First-principles data

When Rh2CoPb (I4/mmm) is calculated with optB86b-vdW, the calculated bandgap energy is 0.00 eV.
We ran DFT-LDA on tetragonal BiMnRb (P4/nmm, no. 129) and found that its calculated bandgap energy is 0.44 eV.
We ran HSE on cubic CuSr2Sb (Fm-3m, no. 225) and found that its calculated bandgap energy is 0.48 eV.
When rhombohedral KBrF6 (R-3m, no. 166) is calculated with RS-DDH, the calculated bandgap energy is 7.01 eV.
When cubic VF3 (Pm-3m, no. 221) (spins 90° spiral) is calculated with GGA-PBEsol, the calculated bandgap energy is 0.00 eV.
When CsLaSTe (R3m) is calculated with HSE, the calculated bandgap energy is 2.33 eV.
We ran GW (G₀W₀@r2SCAN) on ScAgOSe (P4/nmm) and found that its calculated bandgap energy is 2.07 eV.
When Pb3Nb2O8 (R-3m) (on the lattice of Ba3Nb2O8) is calculated with GGA-PBEsol, the calculated bandgap energy is 3.12 eV. Experiment gives unstrained Pb3Nb2O8 (phase not stated) a band gap of 2.72 eV.
We ran HSE on orthorhombic Ti4Sn3SrO12 (Amm2, no. 38) (at 8 GPa) and found that its calculated bandgap energy is 1.95 eV.
We ran HLE17 on tetragonal Bi2O2Se (I4/mmm, no. 139) (-0.8% uniaxial strain along [100]) and found that its calculated bandgap energy is 0.85 eV.
We ran HISS on monoclinic IrNb5 (C2/m, no. 12) and found that its calculated bandgap energy is 0.00 eV.
We ran r²SCAN on triclinic HgBeGe2As4 (P1, no. 1) and found that its calculated bandgap energy is 0.00 eV.